Calculated properties

Within r2SCAN+rVV10, the reaction MoCl5 → MoCl4* + Cl* at a full inhibitor layer of (dimethylamino)trimethylsilane (bound by SiMe3(NMe2) → SiC3H9* + C2H6N*; 0.7 per nm²) on SiO2 (amorphous, dried, strained exposed Si, 1.4 free OH/nm²) (1.45 nm² surface unit cell) (remark: not checked against measurements; one patch of a glass that a learned potential made; the slab has a lower form) is found to have a transition-state energy referenced to the reactants at infinite separation of 0.10 eV, an activation barrier relative to the adsorbed state of 0.98 eV and a reaction energy with the products still adsorbed, referenced to the separated reactants of -1.32 eV. An O atom (bonded to 1 In, 1 Ga and 1 Zn; 2.29 Å from the defect) at interstitial H (charge -1; as a hydroxyl; nearest metals Ga at 2.5 Å, Ga at 2.7 Å, In at 2.7 Å, Zn at 2.7 Å and Ga at 2.8 Å) in amorphous InGaZnO4 was studied in r²SCAN (remark: such values missed their lab check; a learned potential made the glass; it may ionize in a larger cell; metals trap two of the electrons, and in HSE06 such forms are almost never as stable as charge +1; includes a lasting rearrangement of the glass), where its ¹⁷O NMR quadrupolar coupling parameter C_Q equals 4.91 MHz and its η (EFG) equals 0.65.